DFT results

At the r2SCAN meta-GGA level, monoclinic B2 Ca3 Pd1 Pt6 [C2/m] shows a DOS within ~0.4 eV of EF of 0.246 states/eV per atom.

According to GGA-PBEsol, Al-site Ti (site 1 of 2) in D022 tantalum trialuminide (2.08% Ti) has a DOS within ~0.4 eV of EF of 0.231 states/eV per atom.

At the GGA-PBEsol level, a neutral Sn vacancy (9-fold site) in Ti5Sn4 [P63/mcm] (36-atom cell) shows a DOS within ~0.4 eV of EF of 0.927 states/eV per atom.

At the MACE-MPA-0 (machine-learned potential) level, Cs2MnCl4Br2 [I4/mmm] shows a ΔEf of -1.5 eV atom⁻¹.